Calculated properties

At the DD-r2SCAN level, a complex of S replacing O and Zr replacing Hf in m-hafnium dioxide (most stable geometry for each charge state) (remark: not checked against measurements) shows a lowest eigenvalue of the elastic dipole tensor in charge state 0 (positive for lattice expansion) of -3.2 eV, a second-largest principal component of the elastic dipole tensor for charge state 0 (positive if the defect expands the lattice) of 8.6 eV and a largest principal value of the elastic dipole tensor in charge state 0 (positive for lattice expansion) of 24.3 eV.
At the r2SCAN+rVV10 level, a shorted FeCAP made of (111)-oriented Pca21 ZrO2 and Ru(0001) electrodes (6 cation planes thick, hcp Ru strained to fit the film, abrupt single-domain model, polarization counted from cubic fluorite, with 1 O removed for each outermost cation at its top interface, at the bottom electrode) (remark: this method missed its lab check; includes any change in the interface's bonding) shows a change in the interfacial barrier EC − EF on ferroelectric switching (P away from minus toward the electrode) of -0.29 eV and an effective electrode screening length (λ_eff) of -0.040 Å.
At the HSE06 (partly with r2SCAN force constants) + T-matrix level, Mo replacing Si in 4H-carborundum (quasicubic Si position in the 4H lattice, charge q = +1, 1 unpaired e⁻) (remark: not checked against measurements; the defect's scattering is probably a little low; a charged defect's resonance can depend on the cell's size; leaves out scattering by the defect's spin or reorientation; rough, as its electronic state depends on the k-points; the force constants are rough) shows a lowest-lying phonon scattering resonance frequency, phase-shift derived, sharp or broad of 4.0 THz.
At the r2SCAN level, an O atom (bonded to 3 Zn; 2.81 Å from the defect) at an O vacancy holding one H (charge +1; as H on metal; the missing O was bonded to 4 Zn; nearest metals Zn at 1.9 Å, Zn at 2.0 Å, Zn at 2.1 Å, Zn at 2.1 Å and Zn at 3.5 Å) in amorphous In-Zn oxide (In:Zn = 1:5) (remark: such values missed their lab check; a learned potential made the glass) shows a ¹⁷O C_Q of 4.52 MHz and an asymmetry ηQ of the quadrupole coupling tensor of 0.41.
According to rev-vdW-DF2//r2SCAN+rVV10, the reaction NH3(g) + CH3* → NH2* + CH4(g) (exchange with a surface group; the molecule's H atom bonds to the surface group's C atom, and the rest of the molecule stays on the surface) at a surface Ga atom on otherwise bare GaN(10-10) (neighbouring N capped by H, 1.32 nm² simulation cell) (remark: not checked against measurements; a higher saddle may lie on the way; the barrier may be largely the molecule's release from another site; the saddle covers only a later part of the step; the saddle covers only part of the step) has a ΔE‡_rev (adsorbed products) of 0.56 eV.
According to B3LYP-D4/C-PCM with 12 explicit outer waters, aqueous [Zr(C4H5NO4)(OH)2(H2O)2] (pentagonal bipyramidal, singlet, ligand bound by 1 amine N and 2 carboxyl O; ligand, in any protonation state: iminodiacetate) has an average Zr–O(carboxyl) bond length of 2.197 Å, an avg. d(Zr–N_amine) of 2.388 Å, a mean Zr–O(hydroxo) distance of 2.036 Å, a mean Zr–O(water) bond distance of 2.282 Å, a number of hydrogen bonds donated to outer-sphere water molecules of 6 and a number of H-bonds accepted from outer-shell waters of 7.
According to harmonic transition-state theory on r2SCAN+rVV10//rev-vdW-DF2, the reaction Ni(iPr-dad)2* → Ni(CH3CH(CH3)NCHCHNC(CH3)CH3)(iPr-dad)* + H* on Al/Ni-terminated NiAl(110) precovered with 4.9 C2H5 per nm² (1.64 nm² cell, iPr-dad: 1,4-diisopropyl-1,4-diazabutadiene) (remark: the same calculation in rev-vdW-DF2 missed its lab check on clean surfaces' barriers; the barrier may be too high, as the path starts above the reactants' lowest state; may be too fast, as any rise to the separated fragments isn't counted) has a log10 of the rate constant of the forward reaction in s⁻¹ at 200 °C of 0.5, a log10 of the rate constant of the forward reaction in s⁻¹ at 300 °C of 2.6, a log10 of the rate constant of the forward reaction in s⁻¹ at 400 °C of 4.1 and a log₁₀ of the reaction probability per gas-surface collision at 300 °C, without blocking by the layer of -10.5.
At the collision-limit rate theory on PW6B95-D3(BJ)//ωB97X-D3(BJ) level, the gas-phase ligand exchange TiH2CpCl + SiH4 → TiH3Cp + SiH3Cl (remark: not checked against measurements; no saddle was found, and the real rate may be far lower; one step's saddle wasn't found in DFT) shows an upper bound on log10(k∞/cm³ molecule⁻¹ s⁻¹) at 100 °C of -26.8, an upper bound on log10(k∞/cm³ molecule⁻¹ s⁻¹) at 200 °C of -22.8, an upper bound on log10(k∞/cm³ molecule⁻¹ s⁻¹) at 300 °C of -20.2 and an upper bound on log10(k∞/cm³ molecule⁻¹ s⁻¹) at 400 °C of -18.3.
At the RPBE//r2SCAN+rVV10 level, the reaction ZrH* + 3 F* → Zr vacancy + ZrHF3(g) at a top Zr atom (originally bonded to 6 F) on amorphous ZrF4 (1.39 nm² cell) (remark: not checked against measurements; one site of one small amorphous model) shows an E_des of the etch product of 1.77 eV.
At the r2SCAN+rVV10 on rescaled rev-vdW-DF2 geometries level, Rh substituting for one Ni atom in the outermost layer of the ferromagnetic Ni(100) surface (remark: the same calculation in rev-vdW-DF2 missed its lab check on pure metals) shows a formation energy of substitutional Rh on the Ni site, referenced to solid Rh and ferromagnetic solid Ni of -0.07 eV and a segregation energy E_seg with respect to the same type of site at a depth of 5.2 Å (negative if this site is favoured) of -0.14 eV.
At the LC-ωPBE-D3(BJ)/SMD//B3LYP-D4 level, the aqueous cleavage of the Si-O bond of Si(OH)3-OAs(OH)2 (a cluster model of arsenic-doped oxide) by OH⁻ with N(CH3)4⁺ (associative reaction path, 1 M etchant as a preformed complex, 3 added explicit waters) (remark: this method missed its lab check) shows a largest free energy barrier at 25 °C measured from the reactants or any preceding minimum of 41.6 kJ/mol and a log10 of the Eyring rate constant per bond (s⁻¹) at 25 °C and 1 M preassociated etchant of 5.5.
According to rev-vdW-DF2, the band of the skeletal bend at CH bonded to two C and Ru (mixed with the bend of CH bonded to two C and Ru; the 2nd highest in wavenumber of 4 such; one mode per cell) at the reacting site after the step RuCp2 → C10H9Ru* + H* (RuCp2 dissociates at a C-H bond of a ring) on bare Ru(0001) surface (cell area 1.0 nm²) (remark: such values missed their lab check in r2SCAN+rVV10; the product may have lower forms) has a ν̃_harm of 778 cm^-1.
According to r2SCAN+rVV10//rev-vdW-DF2, RuCl3* dissociation to RuCl2* + Cl* on the RuAl(110) surface exposing both Al and Ru (remark: this method puts whole depositions too far uphill; the slab's lower magnetic state isn't used) has a surface reaction energy ΔE, each adsorbate in its own cell of -0.44 eV.
At the r2SCAN+rVV10 level, the reaction P-O + HCl → P-Cl + H-O of one molecule with one P-O bond in B- and P-doped silica glass with B:P:Si = 3:2:14 (simulated as Si28B6P4O75) (one typical site, d(P–O) = 1.56 Å, ∠P–O–Si = 138°, attacked P coordination 4 O, leaving O coordination 1 P + 1 Si) (remark: this method missed its lab check on reaction energies; the glass is a bond-switching model) shows a G(products) − G(reactants) at 25 °C with each gas at 1 bar of 1.13 eV, a G(products) − G(reactants) at 400 °C with each gas at 1 bar of 1.70 eV and a G(products) − G(reactants) at 900 °C with each gas at 1 bar of 2.43 eV.
At the optB86b-vdW level, a bilayer of GaSe-type Ga2SSe (Se-Ga-Ga-S from the bottom) on HfS2 in AbC BaaB stacking (stacking written from the bottom layer up, anion sites capitalized, lattice mismatch fully accommodated by strain) (remark: not checked against measurements) shows a Δφ (electrostatic potential in vacuum, above minus below) of -267.7 mV, an interlayer C-mode frequency (rigid-layer approximation) of 11.1 cm^-1 and an out-of-plane rigid-layer mode frequency of 28.3 cm^-1.
According to RPBE on r2SCAN geometries, an extra In atom in amorphous Ru50Ti50 (relaxed from the largest voids, mean over sites) (remark: the same calculation in r2SCAN missed its lab check; a learned potential made the glass; some hops end in hardly any well; single hops understate the barrier to diffusion) has a minimum single-hop barrier of 1.02 eV.